Calculations on an O atom (neighbours In at 2.07 Å (which has 5 O), In at 2.11 Å (5 O), In at 2.12 Å (6 O)) in amorphous InGaZnO4 of low density (5.24 g/cm³) (defect-free, quenched sample 1, 1 eV broadening, energy scale calibrated to ZnO's measured peak) with r²SCAN with a full core hole (remark: such values missed their lab check; a learned potential made the glass) yield an O K-edge XANES onset energy at σ = 0.25 Mb of 531.28 eV, an E_centroid (O K-edge XAS, 528–548 eV) of 538.33 eV, an O K-edge XAS peak position (1st of 4 peaks) of 532.8 eV, an energy of the 2nd of 4 maxima in the oxygen K-edge X-ray absorption spectrum of 534.8 eV, an energy of the 3rd of 4 absorption maxima at the oxygen K edge of 538.3 eV and an O K-edge NEXAFS peak position (4th of 4) of 543.9 eV.